neutral aqueous hydrolysis of Si(OH)₃–OSi(OH)₃ (a cluster mimicking SiO₂) at the Si–O bond (pure water, 3 explicit water molecules added, via the associative pathway) was studied in DLPNO-CCSD(T)/CBS//B3LYP-D4 plus ωB97M-V/SMD solvation (remark: this method missed its lab check), where its Gibbs free energy of association of the separated reactants into the reactant complex at 25 °C equals 4.4 kJ mol⁻¹, its Gibbs free energy of the intermediate (adduct) relative to the separated reactants at 25 °C equals 92.7 kJ mol⁻¹ and its G(product complex) − G(separated reactants) at 25 °C equals 18.4 kJ mol⁻¹.